W(C$_{2}$H$_{4}$)Cl$_{4}$(ads) → WCl$_{4}$(ads) + C$_{2}$H$_{4}$(ads) on W(110) by rev-vdW-DF2 (remark: this method missed its lab check) → activation energy (E$_{a}$) relative to the adsorbed reactant state 0.63 eV
trigonal Te (P3$_{1}$21), substitutional Si atom by r2SCAN+rVV10 with HSE06 band edges (remark: a further charge may be stable; this method missed its lab check) → most positive thermodynamically stable charge state 0.00 e, minimum stable charge q$_{min}$ -2 e